DFT results

rhombohedral Ba<sub>3</sub>SiS<sub>4</sub>O (space group No. 160), at a pressure of 1.5 GPa / r2SCAN+SOC / atomic volume 27.1 Å3/atom
monoclinic ordered Na<sub>0.5</sub>Li<sub>0.5</sub>VSe<sub>1.5</sub>S<sub>0.5</sub> (space group No. 12), (001) in-plane biaxial strain of -1.5% / r2SCAN+D3(BJ) / atomic volume 16.5 Å3/atom
monoclinic Ga<sub>7</sub>P<sub>2</sub>As<sub>3</sub>Sb<sub>2</sub> (space group No. 8), at a pressure of 1 GPa / GGA-PBEsol / atomic volume 23.1 Å3/atom
CoPtNi2Si4 (space group I4mm), +2.4% biaxial strain in the (001) plane / HSE06 hybrid DFT / atomic volume 12.1 Å3/atom